DFT results

We ran r2SCAN on orthorhombic Gd3VO6 in Cmc2_1, No. 36 and found that its calculated E_gap is 1.2 eV.
When rhombohedral BiSbTe3 in R3m, No. 160 is calculated with vdW-DF-cx, the formation energy is -0.2 eV atom⁻¹.
When tetragonal SrSn3Te4 in P4/mmm, No. 123 is calculated with r2SCAN+rVV10, the cell volume per atom is 33 Å3/atom.
When interstitial N in cubic Ti3AlC4 in Pm-3m, No. 221 is calculated with r2SCAN, the change in the cell's net magnetic moment due to a single nitrogen interstitial is 0.00 μB.
When orthorhombic HfMoN2 in Pmmn, No. 59 is calculated with HSE06, the calculated E_gap is 0.0 eV.
When rhombohedral Sb4SeS2 in R-3m, No. 166 is calculated with optB88-vdW, the formation energy is -0.2 eV atom⁻¹.
When a (102)-oriented surface of monoclinic C6H8N4S in P2_1/c, No. 14 is calculated with r2SCAN+rVV10, the E_surf is 0.2 J m⁻².
We ran r2SCAN on orthorhombic La3Y2Mg3 in Immm, No. 71 and found that its theoretical density is 4.36 g/cm³, its energy above the convex hull of competing phases is 26 meV/atom, its cohesive energy Ec is 3.22 eV atom⁻¹ and its electronic DOS g(EF) is 1.32 per eV per atom.